Computed values

Formula	Case	Method	Remark	Nearest-neighbor Al-Cu distance (shortest) [angstrom]	Bader charge of the Al solute [e]	Solute-induced expansion normal to the boundary (relative to the clean boundary) [angstrom]
Al at the Σ7 (111) twist grain boundary in fcc Cu	substituting for Cu, 0.86 solute atoms per nm²	DFT (r2SCAN)	the solute changed the boundary's structure	2.48	1.71	0.01